Calculated properties

Mo$_2$ZnC [R$\bar{3}$m] was studied in vdW-DF, where its DOS within ~0.2 eV of E$_F$ equals 0.795 states/eV per atom and its mean magnitude of the group velocity on the Fermi surface equals 3.391 10⁵ m/s.
Within PBEsol+SOC, ScIrCoGe [F-43m] (on the lattice of ScIrCoSn) is found to have a DOS within ~0.2 eV of E$_F$ of 0.382 states/eV per atom, a maximum local spin moment of 1.073 μ_B and a highest atom-resolved orbital moment m$_L$ in absolute value of 0.017 μ_B.
VRuGa [P6$_3$/mmc] was studied in DFT-LDA, where its DOS within ~0.2 eV of E$_F$ equals 0.715 states/eV per atom.
PtTiGeSi [P4mm] was studied in rSCAN, where its DOS within ~0.2 eV of E$_F$ equals 0.689 states/eV per atom and its mean magnitude of the group velocity on the Fermi surface equals 4.105 10⁵ m/s.